According to vdW-DF2, a neutral missing Sb atom (v<sub>Sb</sub>) (site 1 of 2) in Y<sub>4</sub>Sb<sub>3</sub>S in Cmmm, no. 65 (32-atom cell, from the pure elements) (remark: doubtful: it includes the strain energy of another functional's geometry) has a ΔE<sub>f</sub> of 3.1 eV. At the HSE06 level, a (11-20)-oriented slab of GdPtP (about 10 Å thick) shows a calculated E<sub>gap</sub> of 0.0 eV. According to PBEsol+DMFT, an Al-for-Sn substitution (Al<sub>Sn</sub>) in NiCuSn<sub>4</sub> in P4/mmm, no. 123 (1 in 16) has a maximum PM-phase persistent d-shell moment of 0.050 Bohr magnetons and a largest instantaneous d-electron local moment of 0.961 Bohr magnetons. According to r²SCAN, neutral Nb on the Mo site (Nb<sub>Mo</sub>) in NbVMo<sub>8</sub>Si<sub>6</sub> in C2, no. 5 (32-atom cell, from the pure elements) has a ΔE<sub>f</sub> of -0.5 eV.